Calculated properties

1. Pd6PbSb (P4/mmm, tetragonal): TPSS mean density of states in a window of roughly ±0.2 eV centred on EF 0.480 states/eV per atom
2. CaCuFeP2 (I-4m2, tetragonal): vdW-DF2 (remark: not the ground state; doubtful: it relaxed to a cell whose proportions differ from the given one's by over 8%) mean density of states in a window of roughly ±0.2 eV centred on EF 0.576 states/eV per atom, spin polarization around the Fermi energy -25.43 %, max. atomic spin moment ms 2.090 μB
3. AgCeCu2 (P63/mmc, hexagonal): r2SCAN (remark: doubtful: the average over energy may be far from the value at the Fermi level itself, and can even change the other way) mean density of states in a window of roughly ±0.2 eV centred on EF 2.085 states/eV per atom
4. KSmO2 (R-3m), +0.75% uniaxial strain along [11-20]: PBEsol mean density of states in a window of roughly ±0.2 eV centred on EF 1.587 states/eV per atom, mean magnitude of the group velocity on the Fermi surface 0.525 10⁵ m/s, spin polarization around the Fermi energy 100 %, max. atomic spin moment ms 5.033 μB, strain energy Es 0.375 meV atom⁻¹, axial stress under uniaxial loading (tensile positive) 1.027 GPa
5. HfTaAl (P63/mmc, hexagonal): mBEEF mean density of states in a window of roughly ±0.2 eV centred on EF 0.376 states/eV per atom
6. Ca3PdGa3Sn2 (P-62m, hexagonal): mBEEF (remark: doubtful) mean density of states in a window of roughly ±0.2 eV centred on EF 0.332 states/eV per atom
7. CsCl-type yttrium antimonide (Pm-3m, cubic): rMS-RPBEl mean density of states in a window of roughly ±0.2 eV centred on EF 0.797 states/eV per atom
8. CrMoIr2 (P2/m), on the lattice of CrFeIr2: PBEsol mean density of states in a window of roughly ±0.2 eV centred on EF 0.695 states/eV per atom
9. Hf4InC2Sb (P-6m2, hexagonal), at 5 GPa: TPSS (remark: doubtful: the average over energy may be far from the value at the Fermi level itself, and can even change the other way) mean density of states in a window of roughly ±0.2 eV centred on EF 0.327 states/eV per atom
10. TiCo2PtAl2 (Amm2, orthorhombic), lattice fixed to that of TiCo2NiAl2: MS-B86bl mean density of states in a window of roughly ±0.2 eV centred on EF 0.320 states/eV per atom, spin polarization around the Fermi energy 74.78 %, max. atomic spin moment ms 1.046 μB
11. PtPdSi2 (P21/m, monoclinic), (010) plane strained biaxially by +1.2%: optB88-vdW mean density of states in a window of roughly ±0.2 eV centred on EF 0.265 states/eV per atom, strain energy Es 2.644 meV atom⁻¹, average in-plane stress (σxx + σyy)/2 (tensile > 0) 2.206 GPa
12. Co2NiRuAl4 (Pmm2, orthorhombic): HISS mean density of states in a window of roughly ±0.2 eV centred on EF 0.272 states/eV per atom, spin polarization around the Fermi energy -18.75 %, max. atomic spin moment ms 1.502 μB